Simulation summary

1. polar orthorhombic HfO2 in No. 29, Si_Hf-La_Hf complex, charge 0, spin 1/2, about C1 symmetry, nucleus: Hf with 7 O at 2.05 to 2.23 Å, 2.23 Å from the atom with the most spin: PBEsol on HSE06 geometries (remark: a lower, rearranged state exists; the electron may be partly the host's own; the isotropic part lacks core polarization) A_iso(¹⁷⁷Hf) -13.5 MHz, ¹⁷⁷Hf anisotropic hyperfine parameter b (A∥ = a + 2b) -0.48 MHz